Computed values

formula  space group  case  method  result
Pt16BiP  C2/m, #12  -  LDA  electronic DOS in a window of about ±0.4 eV centered on the Fermi energy 0.951 states/eV per atom
Fe12Co3Ni  Pm-3m, #221  -  SOGGA  electronic DOS in a window of about ±0.4 eV centered on the Fermi energy 0.821 states/eV per atom; DOS spin polarization near EF -12.92 %; maximum spin magnetic moment on a single atom 2.559 μB
ordered Hf0.5Zr0.5CuGa  P-6m2, #187  +1% [0001] uniaxial strain  r²SCAN+SOC  electronic DOS in a window of about ±0.4 eV centered on the Fermi energy 0.622 states/eV per atom; E_strain 0.249 meV atom⁻¹; uniaxial stress (+ tensile, − compressive) 1.050 GPa
Zr4NiGa  P4/mcc, #124  P = 9 GPa  r²SCAN  electronic DOS in a window of about ±0.4 eV centered on the Fermi energy 1.067 states/eV per atom
Zr3NbSi2  Cmcm, #63  -  BEEF-vdW  electronic DOS in a window of about ±0.4 eV centered on the Fermi energy 0.510 states/eV per atom
Cu4MgCd3Bi4  P-43m  -  HSE06  electronic DOS in a window of about ±0.4 eV centered on the Fermi energy 0.230 states/eV per atom
HfTiTa2Si8  P2  +6.75% shear strain between [001] and [010]  GGA-PBEsol  electronic DOS in a window of about ±0.4 eV centered on the Fermi energy 0.274 states/eV per atom; E_strain 20.44 meV atom⁻¹; stress in shear 6.666 GPa
NbP6O12  R-3, #148  -  vdW-DF2  electronic DOS in a window of about ±0.4 eV centered on the Fermi energy 0.290 states/eV per atom